At the PET-OMAD-S (machine-learned potential) level, a (101)-oriented TlKCl₄ surface [I4₁/a] (12.6-Å-thick slab) shows a surface energy γ of 0.1 J/m².
At the GAM level, a (110)-oriented In₃CuAgAu surface [C2/m] (14.1-Å-thick slab) (remark: doubtful: it includes the strain energy of another functional's geometry) shows a surface energy γ of 0.7 J/m².
According to HSE06, a (112̄0)-oriented Ag₂KRbTe₂ surface [P3̄m1] (7.1-Å-thick slab) has a surface energy γ of 0.3 J/m².
At the PBEsol level, a (110)-oriented Ni₃CoFe surface [I4mm] (5.2-Å-thick slab) shows a surface energy γ of 2.8 J/m².